an O vacancy in amorphous In-Zn oxide (In:Zn = 1:2), Fermi level at the conduction band minimum, against ½O2 by HISS (remark: a learned potential made the glass; not checked against measurements) → standard deviation over samples of the formation energy at the most stable site (charge +2) 0.25 eV